When C2H6* dissociation to 2 CH3* on Ru(10-11) is calculated with RPBE//rev-vdW-DF2 (remark: not checked against measurements), the reaction energy with each species adsorbed separately is -0.21 eV.